Computed values

compound	symmetry	case	experimental value	functional	remark	result
Hg2MnF6	#14	-	-	r2SCAN+U+rVV10	-	formation energy from the elements -2.06 eV/atom
PdHf2O6	#163	-	-	r²SCAN	-	crystallographic density D_x 8.77 g/cm3; energy relative to competing phases 102 meV atom⁻¹; E_coh 6.35 eV/atom
Cu2O	#227	-	-	r²SCAN	-	net magnetic moment μ 0.00 μB/atom
ZrTa2Zn	P4mm	-	-	r²SCAN	-	crystallographic density D_x 11.78 g/cm3; energy relative to competing phases 70 meV atom⁻¹; E_coh 5.86 eV/atom; total DOS at the Fermi energy 0.86 per eV per atom
(010) BiAl3Te3 surface	#20	-	-	r2SCAN+rVV10	-	surface energy γ 0.45 J/m2
PbCu6O8	Fm-3m	-	-	r2SCAN+U+rVV10	-	shear modulus 43 GPa; elastic modulus 116 GPa
In3SbS4	#11	-	-	r²SCAN	-	cell volume per atom 26.2 A^3/atom
Au3SbSe4	#221	-	-	r2SCAN+rVV10	-	cell volume per atom 21.1 A^3/atom
Fe6ZnGa2	#69	-	-	r²SCAN	-	net magnetic moment μ 1.66 μB/atom
In2AlO4	#164	-	-	r²SCAN	-	formation energy from the elements -2.23 eV/atom
(11-21) MnCuP surface	#189	-	-	r²SCAN	-	surface energy γ 0.88 J/m2
Zr3O2	#44	-	-	r²SCAN	-	formation energy from the elements -2.32 eV/atom
Ca5Bi6NiO12Cl6	#6	-	-	r2SCAN+rVV10	-	formation energy from the elements -2.11 eV/atom
Ag5S3	#87	-	-	a learned potential, on a structure that the potential relaxed and DFT didn't	-	equilibrium volume V_0 from ML force field relaxation only (no DFT relaxation) 19.72 A^3/atom; MLFF formation energy E_form of the MLFF-optimised structure without DFT re-optimisation -0.016 eV/atom; MLP-predicted formation energy with respect to competing phases for a structure relaxed by the MLP only, without DFT 53 meV atom⁻¹
BaSrTiF6	P4/nmm	-	-	r2SCAN+U	-	net magnetic moment μ 0.00 μB/atom
Cu2Hf2O5	P-1	-	-	r²SCAN	-	net magnetic moment μ 0.00 μB/atom
PmTaBr8	#2	-	-	r2SCAN+rVV10	-	formation energy from the elements -1.47 eV/atom
V9Mn12InGa2	#139	-	-	r²SCAN	-	formation energy from the elements -0.23 eV/atom
Mg2Sn3O8	P63mc	-	-	an optimally tuned hybrid (PBE-based)	-	tuned short-range Fock exchange fraction α 26.7 %; Wannier spread Ω of the orbital used for tuning 0.92 Å²
Ti8C5	#166	-	-	PBEsol+DMFT at 600 K with a fixed double counting	-	proportion of states on the magnetic ions at the poorer edge of the DMFT band gap, defined as 0 if the gap is absent or set by a broad band 0.00 %
MnPd4H	#65	-	-	r²SCAN	-	computed band gap 0.00 eV
B2N2Se	#4	-	-	r²SCAN	-	cell volume per atom 14.0 A^3/atom
CuAu-ordered Ga2SbAs	P-4m2	(210) surface	-	r2SCAN+rVV10	-	surface energy γ 0.82 J/m2
SnWO3	#1	-	-	r2SCAN+rVV10	-	crystallographic density D_x 7.93 g/cm3; energy relative to competing phases 47 meV atom⁻¹; E_coh 5.94 eV/atom; total DOS at the Fermi energy 0.07 per eV per atom
Cs2RbNbSe4	#14	-	-	HSEsol	-	formation energy from the elements -1.29 eV/atom
InNb2N3	#187	spin polarization neglected	-	r²SCAN	-	cell volume per atom 12.8 A^3/atom
Mo3N4	#14	-	-	r²SCAN	-	formation energy from the elements -0.55 eV/atom
Al2Sn3N4	P3m1	-	-	r2SCAN+rVV10	the magnetic order is undecided	net magnetic moment μ 0.00 μB/atom
InSnSiN3	#9	-	-	r2SCAN+rVV10	-	cell volume per atom 12.7 A^3/atom
AgGaS2	#156	-	AgGaS2 (I-42d): band gap = 2.6 eV	HSE06	-	computed lowest direct bandgap 2.10 eV
Bi3S5	#12	-	-	r2SCAN+rVV10	-	formation energy from the elements -0.40 eV/atom
InTaF8	#42	-	-	r2SCAN+rVV10	-	crystallographic density D_x 6.08 g/cm3; energy relative to competing phases -7 meV atom⁻¹; E_coh 5.04 eV/atom